Compound	Symmetry	Functional	Remark	Shortest P–neighbor distance in the first coordination shell [angstrom]	Maximum distance from P to its first-shell neighbors [angstrom]
Ga<sub>5</sub>InPAs<sub>5</sub>	Cm	GGA-PBE	-	2.404	2.564
WP<sub>2</sub> (tungsten diphosphide)	C2/m	GGA-PBEsol	-	2.191	2.774
Ge3N2P2	Pm	GGA-PBE	-	2.242	2.620
AlInPAs	Pm	r²SCAN	-	2.375	2.575
CrNaP<sub>2</sub>S<sub>7</sub>	C2	GGA-PBE	-	2.031	2.139
Nb<sub>3</sub>AsP<sub>2</sub>	C2	r²SCAN	-	2.518	2.583
Ga<sub>2</sub>PAs	Cm	GGA-PBEsol	-	2.360	2.386
LiFeP2O7	P21	GGA-PBE	not the ground state	1.521	1.626